- Sr3CrO5 (Pmmm): r2SCAN+U+rVV10 ρ 5.29 g cm⁻³, ΔE vs. competing phases 8 meV atom⁻¹, DOS(E_F) 0.14 per eV per atom
- Ta-Cr-Al compound Ta2Cr3Al15 (Fmmm): DFT-PBE ρ 5.06 g cm⁻³, ΔE vs. competing phases 26 meV atom⁻¹, E_coh 4.20 eV per atom, DOS(E_F) 0.14 per eV per atom
- chromium(II) telluride (P-3m1): r2SCAN+rVV10 ρ 5.13 g cm⁻³, E_coh 3.31 eV per atom, DOS(E_F) 0.417 per eV per atom
- CeNi2GeP (I4mm): DFT-r2SCAN ρ 7.75 g cm⁻³, ΔE vs. competing phases 50 meV atom⁻¹, E_coh 5.00 eV per atom, DOS(E_F) 0.66 per eV per atom
- niobium nitride (Nb4N3) (Pm-3m): DFT-PBE ρ 8.17 g cm⁻³, E_coh 7.22 eV per atom, DOS(E_F) 0.47 per eV per atom; vs experiment: NbN0.75 (alloy, tetragonal, I4/mmm): density 8.32 g/cm³ (300 K, 42.9 at.% N)
- LiB2H7 (Cc): DFT-PBE ρ 0.59 g cm⁻³, ΔE vs. competing phases 47 meV atom⁻¹, E_coh 3.20 eV per atom
- Rb4CuO2I2 (Ibam): r2SCAN+rVV10 ρ 4.00 g cm⁻³, ΔE vs. competing phases 57 meV atom⁻¹, E_coh 3.15 eV per atom
- zirconium vanadium silicide (ZrVSi) (Pnma): DFT-PBE ρ 5.74 g cm⁻³, ΔE vs. competing phases 30 meV atom⁻¹, E_coh 6.11 eV per atom, DOS(E_F) 0.77 per eV per atom
- Ta3C2 (Fddd): DFT-PBE ρ 14.50 g cm⁻³, ΔE vs. competing phases 38 meV atom⁻¹, E_coh 8.61 eV per atom, DOS(E_F) 0.49 per eV per atom
- Pd5Br2Cl8 (P-1): r2SCAN+rVV10 ρ 4.78 g cm⁻³, ΔE vs. competing phases 9 meV atom⁻¹, E_coh 3.02 eV per atom
- iron lead arsenide (FePbAs) (P4/nmm): r2SCAN+rVV10 ρ 8.81 g cm⁻³, E_coh 3.64 eV per atom, DOS(E_F) 0.216 per eV per atom
- Pr2O3 (R-3c): DFT-r2SCAN ρ 6.39 g cm⁻³, ΔE vs. competing phases 48 meV atom⁻¹; vs experiment: Pr2O3 (phase not stated): density 7.07 g/cm³ (293 K)
- Ra-Pt-Sn compound Ra3PtSn (Pnma): DFT-r2SCAN ρ 7.24 g cm⁻³, ΔE vs. competing phases 21 meV atom⁻¹, E_coh 3.33 eV per atom, DOS(E_F) 0.06 per eV per atom
- rubidium nickel trichloride (P63/mmc): r2SCAN+rVV10 ρ 3.47 g cm⁻³, ΔE vs. competing phases -34 meV atom⁻¹, E_coh 3.58 eV per atom
- cesium barium cadmium fluoride (Cs2BaCdF6) (Fm-3m), no spin: DFT-r2SCAN ρ 4.87 g cm⁻³, E_coh 4.13 eV per atom
- trisilver phosphate (P-43n): DFT-r2SCAN ρ 6.37 g cm⁻³, E_coh 4.14 eV per atom; vs experiment: density 6.37 g/cm³